crystal  symmetry  theory  remark  VRH shear modulus G [GPa]  isotropic Young's modulus in the Voigt–Reuss–Hill (VRH) scheme [GPa]  C11 [GPa]  C12 [GPa]  C13 [GPa]  C33 [GPa]
tetragonal ZnHgSTe  P4̄m2  Stillinger-Weber (force field)  -  22.59  60.95  99.04  48.13  56.02  86.88
trigonal MoV₃Ti₂N₆  P3m1  GFN1-xTB (tight binding)  doubtful: it relaxed to a cell whose proportions differ from the given one's by over 8%  74.32  198.9  324.2  209.7  118.6  319.3